Computed values

crystal, case, functional, remark, "kinetic isotope effect on the reverse rate, hydrogen over deuterium (at 125 °C)", "kinetic isotope effect on the reverse rate, hydrogen over deuterium (at 400 °C)"
near-interface Si dangling bond with three C back-bonds at nitrided SiO2 on polar-face 4H-SiC, "0.7 Å into the 4H-SiC from interface 1, the Si face, (0001), of 4H-SiC against nitrided SiO2, total charge 0, reaction: Si• + NH3 → Si-NH2 + H", r²SCAN + harmonic transition-state theory, one path at one site in one model; the bonds that change differ from those named; only H's modes are counted; no tunnelling; not checked against measurements, 1.1, 1.3